Computed values

Q: What does r2SCAN meta-GGA give for one He atom captured by the Si monovacancy in vanadium disilicide (VSi₂) (P6₂22) (remark: not checked against measurements)?
A: The log10 of the vacancies per host atom needed to trap half of the He (100 °C) is -44.2, the log10 of the vacancies per host atom needed to trap half of the He (400 °C) is -24.6 and the log10 of the vacancies per host atom needed to trap half of the He (800 °C) is -15.4.

Q: What does r2SCAN + T-matrix and Boltzmann transport give for Mg replacing Si (MgSi) in zinc blende Ge₀.₅Si₀.₅ (F4̄3m) (ordered model, neutral, 2 unpaired electrons, 1e20 defects/cm³) (remark: this method missed its lab check; leaves out scattering by the defect's spin or reorientation; the change in the bonds probably reaches beyond the atoms calculated; rough, as its electronic state depends on the k-points; the real, disordered material conducts heat much less well; sensitive to a small gap between the defect's levels)?
A: The lattice thermal conductivity at 300 K (free paths limited by boundaries to 20 nm) is 7.16 W/(m K), the lattice thermal conductivity at 300 K (free paths limited by boundaries to 100 nm) is 13.5 W/(m K) and the lattice thermal conductivity at 300 K (free paths limited by boundaries to 1000 nm) is 23.4 W/(m K).

Task: estimate the r2SCAN ΔSCF result for a Hf atom (bonded to 1 N at 2.06 Å and 5 O at 2.09 to 2.41 Å; bonded to the added N; 2.9 Å into the monoclinic HfO2(001) from the electrode's outer plane) at N on O's site (1.7 Å into the monoclinic HfO2(001) from the electrode's outer plane) in a stack of monoclinic HfO₂(001) sandwiched between Ti₃AlC(001) electrodes (remark: atoms' shifts narrowly missed their lab check; one small model of the interface; atoms move off their sites; the stack's own moments are left out; a final state screened by an electron from the metal, up to 1 eV under the poorly screened one; the oxide's binding energies are probably too high).
Answer: difference of the Hf 4f binding energy from that of gaseous HfF4 (the solid's counted from the Fermi level, and the gas's from the vacuum level) -8.97 eV

Q: What does BEEF-vdW + harmonic transition-state theory on rescaled rev-vdW-DF2 geometries and vibrations give for inward sulfur diffusion at NbSi₂(101̄2) (Si-terminated) (1.0 S atoms/nm², from its most stable site on the surface to that up to 2.15 Å deep) (remark: not checked against measurements; a lower route may have been missed; rough, as the saddle is mainly a motion of other atoms; the saddle leads to a state with a displaced host atom)?
A: The log10 of the rate constant in s⁻¹ (200 °C) is -45.0, the log10 of the rate constant in s⁻¹ (300 °C) is -34.9 and the log10 of the rate constant in s⁻¹ (400 °C) is -27.9.

Task: estimate the PBEsol ΔSCF on r2SCAN+rVV10 geometries result for a C atom (in C6H18N3Sn; bonded to 3 H and N; one of 6 alike) of the adsorbed product of the step O-H* + Sn(NMe2)4 → O-Sn(NMe2)3* + HNMe2 on hydroxylated monoclinic HfO2(-111), with 2.3 terminal OH and 2.3 bridging OH per nm² (coverage 0.76 per nm²) (remark: its lab check passed, but had no case like this; the product may have lower forms).
Answer: core-level C 1s binding energy (from the vacuum level of the adsorbate-free surface, calibrated to one measured line) 290.32 eV

Q: What does PBEsol ΔSCF on r2SCAN+rVV10 geometries give for a Cl atom (bonded to B; Cl-B 1.80 Å) of intact adsorbed BCl3 on bare GaAs(110) (coverage 0.74 per nm²) (remark: not checked against measurements)?
A: The core-level Cl 2p3/2 binding-energy shift (relative to Cl bonded to B in gaseous BCl3) is -2.74 eV.

Task: estimate the r2SCAN meta-GGA result for InAlP2 (P-4m2) with Sn on 12.5% of the In sites (1.4×10²¹ cm⁻³) (ordered alloy, periodic array of neutral dopants, at the undoped r2SCAN lattice) (remark: not checked against measurements).
Answer: change from spin-orbit coupling in the Fermi level's depth in the band (undoped host with as many electrons in rigid bands) 0.023 eV

Q: What does RPBE on r2SCAN geometries give for vacancy-mediated Ta diffusion on the Ti sublattice in Ti₂CN (I4₁/amd) (an ordered alloy) (remark: not checked against measurements)?
A: The solute-vacancy binding energy (positive if they attract) is 0.24 eV.

Task: estimate the HISS result for N replacing O (NO) in bixbyite diindium trioxide (net spin 1 μB at charge +2 and 0 μB at charge +1) (remark: one charge is never the lowest (negative U)).
Answer: mass-weighted displacement ΔQ between the charge states (+2/+1) 3.36 amu^½ Å and largest displacement of an atom between the charge states (+2/+1) 0.28 Å

Task: estimate the PBEsol ΔSCF on r2SCAN+rVV10 geometries result for a Cl atom (bonded to Al of the surface; one of 2 alike) of reacted WOCl4 (split into Cl2OW (on Al and O) and 2 × Cl (on Al)) on bare α-Al2O3(0001) (coverage 0.73 per nm²) (remark: its lab check passed, but had no case like this; other products may be lower).
Answer: core-level Cl 2p3/2 binding energy (from the vacuum level of the adsorbate-free surface, calibrated to one measured line) 203.04 eV

Task: estimate the PBEsol + Landauer transport result for substitutional Ru on the Al site at the Σ5(210)[001] symmetric tilt grain boundary of CsCl-type NiAl (1.36 solute atoms per nm²) (remark: the same calculation in r2SCAN missed its lab check on pure metals' clean boundaries; may not be converged).
Answer: specific resistance added to the clean boundary's 0.141 fΩ m², specific resistance 0.924 fΩ m², mean electron reflection probability 48.6 % and Landauer conductance per area 0.5260 ×10¹⁵ S/m²

Q: What does r2SCAN+rVV10//rev-vdW-DF2 give for Ru(CH3C(O)CHC(CH2)O)(acac)(CO)2 adsorbed on Al/Ru-terminated RuAl(110) (acac: acetylacetonate) (remark: the same calculation in rev-vdW-DF2 missed its lab check; the slab's lower magnetic state isn't used)?
A: The formation energy (against Ru(s), CH4(g), H2O(g) and H2(g)) is 11.95 eV.

Task: estimate the RPBE//rev-vdW-DF2 result for the surface reaction N₂O_ads → N₂_ads + O_ads on Mo(110) with 4.5 × 10¹⁴ cm⁻² of preadsorbed N(CH₃)₂ (1.12 nm² cell) (remark: not checked against measurements; an adsorbed state may be short-lived; it may split as it lands).
Answer: reaction energy (each species adsorbed separately) -3.14 eV

Task: estimate the r2SCAN on HSE06 geometries result for Os on Ga's site in wurtzite GaN (P63mc) (charge +2, spin 1/2, about Cs symmetry, nucleus: N with 1 Os at 1.88 Å and 3 Ga at 2.02 to 2.06 Å, 1.88 Å from the atom with the most spin, mean of 2 alike) (remark: in a test radical the isotropic part was over 25% off the all-electron value).
Answer: isotropic ¹⁴N hyperfine coupling a 3.65 MHz and axial ¹⁴N hyperfine coupling b (A∥ = a + 2b) 3.93 MHz

Q: What does harmonic transition-state theory on r2SCAN+rVV10//rev-vdW-DF2 give for the MoSi₂(101̄1) surface reaction SiBrI₃* → SiI₃* + Br* (hexagonal crystal structure, Si-terminated slab) (remark: the same calculation in rev-vdW-DF2 missed its lab check on barriers)?
A: The log10 of the forward rate constant in s⁻¹ (200 °C) is 4.4, the log10 of the forward rate constant in s⁻¹ (300 °C) is 5.9, the log10 of the forward rate constant in s⁻¹ (400 °C) is 6.9 and the log10 of the reaction probability per collision from the gas (300 °C) is -5.8.

Task: estimate the r2SCAN+rVV10 result for ZnO (wurtzite), Ca content 50% of cation sites (stress-free, one quasi-random Zn24Ca24O48 cell, single domain) (remark: not checked against measurements).
Answer: piezoelectric constant e33 2.35 C/m², piezoelectric constant e31 -0.48 C/m², piezoelectric constant e15 -0.21 C/m² and piezoelectric constant e31,f of a clamped film -2.39 C/m²

Task: estimate the r2SCAN meta-GGA result for a Ga atom (bonded to 4 O; 3.68 Å from the defect) at an O vacancy holding one H (charge +1; as H on metal; the missing O was bonded to 1 In, 1 Ga and 2 Zn; nearest metals In at 2.0 Å, Zn at 2.1 Å, Zn at 2.3 Å, Ga at 2.5 Å and In at 3.6 Å) in amorphous In-Ga-Zn-O (In:Ga:Zn = 3:2:1) (remark: such values missed their lab check; a learned potential made the glass; includes a lasting rearrangement of the glass).
Answer: quadrupole coupling C_Q of ⁷¹Ga 4.3 MHz and field-gradient asymmetry η 0.23

Task: estimate the transition-state theory on PBEsol with r2SCAN+rVV10's prefactor result for a single Cu adatom at a B step (with a triangular microfacet) of Ag(111) (remark: the same calculation in r2SCAN+rVV10 missed its lab check on barriers; the prefactor is assumed, and may be tenfold off; only a scale, as the barrier is under 3 kT).
Answer: rate per path of descending the step by exchange (400 °C) 1.2e+11 s⁻¹

Q: What does r2SCAN meta-GGA give for C on O's site in hexagonal La2O3 (P-3m1) (net spin 1 μB at charge +3 and 2 μB at charge +2, in a metastable form at charge +2) (remark: one charge is never the lowest (negative U); from an extrapolated curve; such barriers missed their lab check, and real ones can be far lower)?
A: The classical capture barrier from the configuration-coordinate curves (electron capture at charge +3) is 0.00 eV and the Marcus capture barrier (electron capture at charge +3) is 0.00 eV.

Q: What does harmonic transition-state theory on r2SCAN+rVV10//rev-vdW-DF2 give for the reaction Ti(CH3)Cl3* → TiCl3* + CH3* on Si-terminated C54-TiSi2(111) precovered with 17.6 Ti per nm² (1.36 nm² cell) (remark: the same calculation in rev-vdW-DF2 missed its lab check on clean surfaces' barriers; the program warned about an electronic state; it may split as it lands; may be too fast, as any rise to the separated fragments isn't counted)?
A: The log10 of the forward rate constant in s⁻¹ (200 °C) is 5.2, the log10 of the forward rate constant in s⁻¹ (300 °C) is 6.6 and the log10 of the forward rate constant in s⁻¹ (400 °C) is 7.6.

Task: estimate the r2SCAN+rVV10 result for the etch step (*Si)3SiBr + MeOH(g) → (*Si)3Si(OCH3) + HBr(g) (MeOH replacing Br) on bromine-terminated silicon (111) with one Si-Br bond per top-layer atom (1.15 nm² cell) (remark: not checked against measurements).
Answer: adsorption energy before reaction (negative if bound) -0.25 eV, reaction energy (from the separated reactants to the separated products) 0.07 eV, reaction energy (from the separated reactants to the adsorbed products, before desorption) -0.15 eV and desorption energy of the gaseous product 0.21 eV

Q: What does r2SCAN+rVV10//rev-vdW-DF2 give for the reaction N2O* → N2* + O* on Ru(0001) precovered with 3.1 Me-amd per nm² (1.59 nm² cell, Me-amd: N,N'-dimethylacetamidinate) (remark: the same calculation in rev-vdW-DF2 missed its lab check on clean surfaces' barriers; the saddle has no imaginary mode on a rigid slab; the saddle is mainly another motion than the bond's breaking; the clean surface's cell may differ in width)?
A: The energy of the transition state less that on the clean surface, both relative to the gas is 0.20 eV.

Q: What does r2SCAN on r2SCAN+rVV10 geometries give for a free-standing (011) film of 8 cation layers cut from polar orthorhombic (Pca21) Hf0.5Zr0.5O2 (polar axis c, Hf and Zr in alternate planes, with 1 × (F⁻ added on the positive face and H⁺ added on the negative face) per 37 Å² cell) (remark: not checked against measurements; the bare film is only metastable)?
A: The energy change from the bare film (per pair of charges put on the faces, taking up HF, negative if favorable) is -3.434 eV.

Q: What does r2SCAN meta-GGA give for a 180° domain wall lying on (112̄0) in R3c LiTaO₃ (the Y wall, at +3% biaxial strain across the polar axis) (remark: not checked against measurements)?
A: The wall energy is 69.9 mJ/m², the barrier for the whole wall to move one step is 16.0 mJ/m² and the change in polarization across the wall is 112.2 μC/cm².

Q: What does LC-ωPBE-D3(BJ)/SMD//B3LYP-D4 give for the aqueous cleavage of the Si-O bond of Si(C(CH3)3)(OH)2-OSiH3 (a cluster model of a low-k film or a silane's monolayer) by water (3 further explicit waters, in pure water, associative path) (remark: this method missed its lab check; the change with temperature is unreliable)?
A: The log10 of the Eyring rate per bond in s⁻¹ (80 °C, in pure water) is -6.6 and the log10 of the Eyring rate per bond in s⁻¹ (160 °C, in pure water) is -4.9.

Task: estimate the r2SCAN+rVV10 result for perovskite SrZrO3 with 2 Er for Zr and 1 O vacancy in 8 formula units (lowest arrangement found, stress-free, space group Pm, pseudocubic axes a ≤ b ≤ c) (remark: this method missed its lab check; the cell is polar, so this may be a frozen ferroelectric's response).
Answer: soft-mode frequency along a 70 cm-1, soft-mode frequency along b 216 cm-1, soft-mode frequency along c 233 cm-1, soft-mode share of the ionic permittivity along a 0.12, soft-mode share of the ionic permittivity along b 0.22 and soft-mode share of the ionic permittivity along c 0.23

Q: What does r2SCAN molecular dynamics give for one impact of a neutral 75 eV Ar atom on bare W(110) (incident along the normal, on a line that passes 0.87 Å from W at the top and 0.84 Å from W 2.1 Å below the top, slab at 0 K) (remark: one trajectory, not a mean)?
A: The greatest depth of the Ar (below the host's highest atom, negative above it) is -0.42 Å, the closest approach of the projectile to any W atom is 1.36 Å and the greatest recoil energy of any of the slab's W atoms is 17.50 eV.

Q: What does r2SCAN with half a core hole give for an O atom (neighbours Zn at 1.92 Å (which has 4 O), In at 2.03 Å (5 O), In at 2.07 Å (6 O)) in amorphous In-Ga-Zn-O (In:Ga:Zn = 5:1:3) (defect-free, quenched sample 6, rearranged to a lower form, 1 eV broadening, energy scale calibrated to ZnO's measured peak) (remark: such values missed their lab check; a learned potential made the glass)?
A: The onset of the O K-edge absorption (where the cross-section reaches 0.25 Mb) is 531.23 eV, the centroid of the O K-edge absorption (over 528 to 548 eV) is 538.77 eV, the peak energy of the O K-edge absorption (1st of 4 peaks) is 533.8 eV, the peak energy of the O K-edge absorption (2nd of 4 peaks) is 538.7 eV, the peak energy of the O K-edge absorption (3rd of 4 peaks) is 541.4 eV and the peak energy of the O K-edge absorption (4th of 4 peaks) is 545.8 eV.

Task: estimate the r2SCAN+rVV10 result for the 6-cation-layer rutile (P42/mnm) SnO₂(110) slab in vacuum (2×1 cell, bare, doped with 2 N for O and 1 O vacancy per 43 Å² cell, dopants in the outermost cation layer) (remark: not checked against measurements).
Answer: mean change on doping in the bond vectors of cation layer 1 (counted from the face near the dopants) 0.41 Å, mean change on doping in the bond vectors of cation layer 2 (counted from the face near the dopants) 0.06 Å, mean change on doping in the bond vectors of cation layer 3 (counted from the face near the dopants) 0.03 Å, mean change on doping in the bond vectors of cation layer 4 (counted from the face near the dopants) 0.01 Å, mean change on doping in the bond vectors of cation layer 5 (counted from the face near the dopants) 0.01 Å and mean change on doping in the bond vectors of cation layer 6 (counted from the face near the dopants) 0.01 Å

Q: What does r2SCAN meta-GGA give for an extra Ir atom in hydrogenated amorphous silicon, with 10% H (charge 0, mean over cells) (remark: a learned potential made the glass; a saddle is unconfirmed)?
A: The net spin moment (at the transition state of migration) is 1 μB, the distance from Ir to its nearest atom (at the transition state of migration) is 2.28 Å and the strain energy of the glass (at the transition state of migration) is 1.93 eV.

Task: estimate the optB86b-vdW result for a stack of α-In2Se3-type Ga2Se3 (fourfold side up), α-In2Se3-type Ga2Se3 (fourfold side up) and α-In2Se3-type Ga2Se3 (fourfold side down) (bottom to top) in AcBbA BaCcB CaAbC stacking (sites lettered from the bottom, anions in capitals) (remark: not checked against measurements; rough, as the gap is nearly or fully closed; sensitive to the choice of valence shells).
Answer: interlayer binding energy (per interface) 19.26 meV/Å²

Q: What does r2SCAN ΔSCF on r2SCAN+rVV10 geometries give for a Cl atom (bonded to Si, and to Si of the surface) of intact adsorbed SiH2Cl2 on pristine β-Si₃N₄(101̄0) (coverage 0.76 per nm²) (remark: not checked against measurements; at best metastable, as a reacted form is lower)?
A: The core-level Cl 2p3/2 binding-energy shift (relative to Cl bonded to Si in gaseous SiH2Cl2) is 0.36 eV, the initial-state part of the Cl 2p3/2 shift (relative to Cl bonded to Si in gaseous SiH2Cl2) is 2.12 eV and the final-state (screening) part of the Cl 2p3/2 shift (relative to Cl bonded to Si in gaseous SiH2Cl2) is -1.76 eV.